Calculated properties

Au substituting for Ag (AuAg) (site 1 of 2) in Pt3Ag4 in R3, No. 146 (1 in 16) was studied in r²SCAN, where its energy of substitution equals 0.0 eV.
Within r²SCAN, B substituting for Si (BSi) (site 2 of 5) in SnSi5C6 in Cm, No. 8 (1 in 15) is found to have an energy of substitution of 2.8 eV.